Calculations on an O atom (bonded to 2 Si at 1.63 to 1.98 Å and 1 Hf at 2.16 Å; 2.5 Å from the defect's centre; 0.7 Å into the amorphous SiO2 from the interface) at interstitial H (charge -1; 3.1 Å into the amorphous SiO2 from the interface) in a stack of m-phase HfO2(001) on an amorphous SiO2 layer with hybrid DFT (HSE06) (remark: one small model of the interface) yield a ground-state IAO charge of O of -0.87 e.